DFT (r2SCAN) predicts that Mg2PbSiSb4 (I-4) has a calculated minimum direct band gap of 0.611 eV.

hybrid DFT (HSE06) gives Be2HgZnSe4 (Cm) (strained +5.4% in shear between [100] and [010]) a calculated minimum direct band gap of 2.046 eV.

DFT (r2SCAN) predicts that GaAlS2Se (Cm) has a calculated minimum direct band gap of 2.550 eV.

sX-LDA gives BeHgMg2Te4 (R3m) a calculated minimum direct band gap of 1.383 eV.

hybrid DFT (HSE06) gives In2Al2NP3 (Pmm2) a calculated minimum direct band gap of 0.909 eV.

DD-RSH-CAM predicts that Cs2AgCl7 (I4/mmm) (+2.4% uniaxial strain along [001]) has a calculated minimum direct band gap of 2.601 eV.

HISS predicts that Cd3ZnS3Te (P3m1) has a calculated minimum direct band gap of 0.976 eV.

DFT (r2SCAN) predicts that Ba2CaMgZn2Se6 (C2/m) has a calculated minimum direct band gap of 2.543 eV.